Within revPBE, InGaP2N4O2 [P1] is found to have an energy relative to the composition-weighted average of GaPN2O and InPN2O in their Cm forms of -1.235 meV atom⁻¹.